DFT results

With DFT-HSE06, we obtain for In4GaAlNP5 (space group Cm, No. 8) (remark: doubtful: it includes the strain energy of another functional's geometry) an energy of mixing ΔE_mix (reference states: In5AlNP5 and Ga5AlNP5, both in space group Cm) of 55.74 meV per atom.